Calculated properties

Task: estimate the PBEsol+D3(BJ) result for sanguite (KCuCl3) (P21/c) (remark: not the ground state).
Answer: calculated bandgap 0.0 eV

Q: What does DFT-PBEsol give for a neutral He interstitial in TlSe-type InGaSe2 (I4/mcm) (32-atom cell)?
A: The N(E) within ~0.4 eV of E$_F$ is 0.131 states/eV per atom.

Q: What does DFT-r2SCAN give for neutral As on the Al site (next to 1 N) in Al$_4$NPAs$_2$ (Pmm2, no. 25) (supercell size: 32 atoms, reference: pure elements)?
A: The E$_{form}$ is 2.7 eV.

Q: What does BLYP give for a neutral Ni-on-Si antisite in Mg2Ni3Si (R-3m) (24-atom cell)?
A: The N(E) within ~0.4 eV of E$_F$ is 0.608 states/eV per atom.

Q: What does r2SCAN+SOC give for Zn$_2$Pd$_2$Ca (P4/mbm, no. 127)?
A: The N(E) within ~0.4 eV of E$_F$ is 0.323 states/eV per atom.

Q: What does HSE06+D3 give for a 2D sheet of PtSe$_2$ (R-3m, no. 166) (thickness 1 layer)?
A: The electron affinity χ is 4.1 eV.

Task: estimate the DFT-PBEsol result for the (11-20) surface plane of Sc$_3$S$_2$ (R-3m, no. 166) (7.1 Å thick film).
Answer: N(E) within ~0.2 eV of E$_F$ 0.933 states/eV per atom

Q: What does MACE-MPA-0 (machine-learned potential) give for Ta4VMo (I4/mmm)?
A: The formation energy from the elements is -0.1 eV atom⁻¹.

Task: estimate the r2SCAN+rVV10 result for MnBaCO$_3$F$_2$ (P6$_3$/m, no. 176).
Answer: largest single-site spin moment (m$_{max}$) 4.302 μ_B

Task: estimate the DFT-HSE06 result for Cu substituting for Ag in CaAg2O4 (I41/a) (1 in 8).
Answer: lattice parameter a 5.937 Å, cell length c 9.919 Å, average distance from the dopant site to its 4 nearest neighbors 1.833 Å and relative variation of the volume per atom -1.692 %

Task: estimate the HSEsol result for the (101) surface plane of AgAu$_4$Ni (P4/mmm, no. 123) (11.1 Å thick film).
Answer: calculated bandgap 0.0 eV

Task: estimate the DFT-PBEsol result for SnRh$_2$Ti (Immm, no. 71).
Answer: atomic volume 15 Å³ per atom

Q: What does DFT-r2SCAN give for C$_4$N$_2$H$_{12}$Br (P2$_1$/c, no. 14)?
A: The compression modulus is 11 GPa.

Task: estimate the PBEsol+D3 result for a neutral native S interstitial in Zn$_3$Cd$_2$S$_3$Se$_2$ (Imm2, no. 44) (supercell size: 30 atoms, reference: pure elements) (remark: doubtful: it includes the strain energy of another functional's geometry).
Answer: E$_{form}$ 0.9 eV

Q: What does MS1 give for the (010) surface plane of Sn$_2$PbK$_2$Se$_4$ (C2/m, no. 12) (8.3 Å thick film)?
A: The ionization energy is 4.0 eV.

Q: What does PET-MAD-S 1.6 (machine-learned potential) give for Ti3Nb2Al2C3 (R3m)?
A: The compression modulus is 164 GPa.

Task: estimate the DFT-HSE06 result for Tl$_2$LaRbBr$_6$ (R3, no. 146).
Answer: calculated maximum gap around the Fermi energy 4.871 eV and calculated ε(lowest unoccupied) − ε(highest occupied) 4.871 eV

Q: What does DFT-HSE06 give for neutral As on the Sb site (site 1 of 2) in ordered InAs$_{0.25}$Sb$_{0.75}$ (I-42m, no. 121) (periodic cell with 32 atoms)?
A: The calculated ε(lowest unoccupied) − ε(highest occupied) is 0.087 eV.

Task: estimate the WC result for the (0001) surface of Mn2Ga2Si (P-3m1) (14.9 Å film).
Answer: N(E) within ~0.2 eV of E$_F$ 0.616 states/eV per atom, spin polarization near the Fermi level -20.13 % and largest single-site spin moment (m$_{max}$) 2.933 μ_B

Q: What does DFT-HSE06 give for a neutral Te-site vacancy (next to 4 Cd) in ZnCd$_2$Mg$_2$Te$_5$ (I-4m2, no. 119) (periodic cell with 50 atoms)?
A: The calculated maximum gap around the Fermi energy is 2.183 eV and the calculated ε(lowest unoccupied) − ε(highest occupied) is 2.183 eV.

Task: estimate the DFT-PBEsol result for a Fe-on-Ir substitution in IrCaSr$_2$ (Pnma, no. 62) (1/8 substitution) (remark: doubtful: the cell isn't fully relaxed).
Answer: N(E) within ~0.4 eV of E$_F$ 0.665 states/eV per atom, spin polarization near the Fermi level -16.55 %, total magnetic moment per cell 1.296 μ_B and largest single-site spin moment (m$_{max}$) 2.523 μ_B

Q: What does PET-OMat-S (machine-learned potential) give for ordered Si$_{0.75}$Ge$_{0.25}$C (Amm2, no. 38)?
A: The polycrystalline shear wave velocity is 6.128 km s⁻¹ and the θ$_D$ from elastic constants is 895.0 K.

Q: What does SevenNet-l3i5 (machine-learned potential) give for a neutral O vacancy (site 1 of 2) in K2AuAgO4 (Amm2) (32-atom cell, from the pure elements)?
A: The E$_{form}$ is 1.5 eV.

Task: estimate the r2SCAN+D3(BJ)-ATM result for an As-on-Sb substitution in Sc$_2$SbSe (P-6m2, no. 187) (1/12 substitution).
Answer: N(E) within ~0.4 eV of E$_F$ 0.464 states/eV per atom

Task: estimate the DFT-PBEsol result for a (110)-cut slab of MgSbSe$_2$Br (film thickness ~11 Å, plane indexed on the ordered lattice, I replacing the outermost Br atoms).
Answer: mean nearest-neighbour (NN) spacing 2.608 Å, thickness d from the bottommost to the topmost atom 10.62 Å and shortest interatomic distance between a substituted site and the remainder of the film 2.757 Å

Task: estimate the PET-OMat-S (machine-learned potential) result for AlPt$_2$Mg (I4/mmm, no. 139) (remark: without LO-TO splitting).
Answer: highest optical phonon frequency at Γ 333 cm^-1

Q: What does DFT-PBEsol give for Co substituting for Zn in SrAu2ZnSn (I-4m2) (1 in 5)?
A: The substitution energy E$_{sub}$ is 1.3 eV.

Q: What does DFT-PBEsol give for the (001) surface plane of Mo$_2$Nb$_6$Hf (C2/m, no. 12) (9.3 Å thick film)?
A: The surface energy is 2.6 J/m^2.

Q: What does DFT-r2SCAN give for a neutral Sb interstitial in In2PSb (Pm) (24-atom cell)?
A: The calculated ε(lowest unoccupied) − ε(highest occupied) is 0.000 eV.

Task: estimate the r2SCAN+D3(BJ) result for Zn$_4$Cd$_2$Mg$_2$AsTe$_7$ (P1, no. 1) (short dopant–dopant distance) (remark: doubtful: it includes the strain energy of another functional's geometry).
Answer: pair interaction energy E$_{int}$ (negative values indicate attraction) -0.008 eV

Task: estimate the DFT-HSE06 result for the (110) surface plane of ordered Ge$_{0.4}$Si$_{0.6}$ (C2/c, no. 15) (d$_{slab}$ = 4.7 Å, hydrogen termination).
Answer: electron affinity χ 2.4 eV

Task: estimate the HISS result for a sheet of TaW2S4Se2 (Cm) (1 layer) (remark: doubtful).
Answer: vacuum work function 5.7 eV